NaTaO₃ (perovskite), (001) film at -3% biaxial strain, space group Pna21
functional: GGA-PBEsol
remark: not checked against measurements
lowest zone-center optical phonon frequency of the 20-atom cell without LO-TO splitting: 65 1/cm
highest Γ-point optical phonon frequency (20-atom cell, without LO-TO splitting): 963 1/cm

CaHfO₃ (perovskite), (001) epilayer with +2% biaxial strain, sp. gr. P21/m
functional: GGA-PBEsol
remark: not checked against measurements
lowest zone-center optical phonon frequency of the 20-atom cell without LO-TO splitting: 73 1/cm
highest Γ-point optical phonon frequency (20-atom cell, without LO-TO splitting): 774 1/cm

perovskite SrTiO₃ with 1 N_O and 1 F_O substitutions in 8 formula units, most favorable arrangement found, P1 symmetry, no external stress
functional: GGA-PBEsol
remark: not checked against measurements; its symmetry isn't settled
lowest zone-center optical phonon frequency of the 40-atom cell without LO-TO splitting: 20 1/cm
highest Γ-point optical phonon frequency (40-atom cell, without LO-TO splitting): 951 1/cm

rutile TiO2 with 1 Ge for Ti in 8 formula units, (110) film at -2% biaxial strain, space group C2/m
functional: GGA-PBEsol
remark: not checked against measurements; for one orientation of the dopants
lowest zone-center optical phonon frequency of the 24-atom cell without LO-TO splitting: 79 1/cm
highest Γ-point optical phonon frequency (24-atom cell, without LO-TO splitting): 841 1/cm